* ScVB4 in P6/mmm, (11-20) surface, 6.0 Å film: HSE12 E_vac − E_F 4.51 eV
* Sn4TeS7, neutral S vacancy (site 3 of 3) in a sheet, 36-atom cell: SCAN+rVV10 (remark: doubtful) E_vac − E_F 5.09 eV